Calculated properties

Crystal & Space group & Theory & Result \\
\hline
ScZrSnC & P6$_{3}$mc & r²SCAN & unscreened plasma frequency 3.6 eV; rms Fermi velocity √⟨v_F²⟩ 0.62 ×10⁶ m/s; ħω_ln 24 meV; ħω̄_2 36 meV; EPC constant λ × second moment of the phonon energy ⟨ω²⟩ 250 meV²; phonon energy at which the cumulative electron-phonon coupling λ(ω) reaches half its total 25 meV \\
SrRhGa$_{4}$ & Pmma & r²SCAN & ω$_{p}$ (E ∥ a) 4.0 eV; b-axis plasma energy 4.6 eV; plasma frequency ω$_{p}$ along c 3.4 eV \\